Compound & Symmetry & Functional & Remark & Result \\
\hline
Zn$_{4}$SSe$_{2}$Te & Amm2 & MS0 & - & directional harmonic mean hole mass ⟨1/m$_{h}$*⟩⁻¹ 0.261 mₑ \\
LiTaRuGe & F-43m & GGA-PBEsol & - & directional harmonic mean hole mass ⟨1/m$_{h}$*⟩⁻¹ 0.593 mₑ; isotropic shear modulus μ (Hill approximation) 87.18 GPa; E$_{VRH}$ 227.0 GPa; c$_{11}$ 257.6 GPa; c$_{12}$ 157.3 GPa \\
LiScIrSb & F$\bar{4}$3m & r2SCAN meta-GGA & - & directional harmonic mean hole mass ⟨1/m$_{h}$*⟩⁻¹ 0.299 mₑ \\
Sc$_{2}$CF$_{2}$ & R$\bar{3}$m & optB88-vdW & doubtful & directional harmonic mean hole mass ⟨1/m$_{h}$*⟩⁻¹ 1.117 mₑ \\
GdLiO$_{2}$ & R$\bar{3}$m & PBEsol+SOC & - & directional harmonic mean hole mass ⟨1/m$_{h}$*⟩⁻¹ 1.343 mₑ; highest spin magnetic moment among all atomic sites 6.729 μ_B; max. abs. orbital moment on a single atom 0.019 μ_B \\
SnZnS$_{2}$ & P6$_{3}$mc & r2SCAN meta-GGA & - & directional harmonic mean hole mass ⟨1/m$_{h}$*⟩⁻¹ 0.512 mₑ \\
MgPb4Se2Te3 & R3m & GGA-PBEsol & - & directional harmonic mean hole mass ⟨1/m$_{h}$*⟩⁻¹ 0.648 mₑ \\
AgZn$_{2}$AlSe$_{4}$ & I$\bar{4}$2m & mBJ & - & directional harmonic mean hole mass ⟨1/m$_{h}$*⟩⁻¹ 0.726 mₑ \\